PbTiO3 [Pm-3m, #221], with the lattice vectors of PbSnO3 by PET-MAD-S 1.6 (machine-learned potential) => lowest optical phonon at the zone centre (negative if imaginary) -311.1 cm⁻¹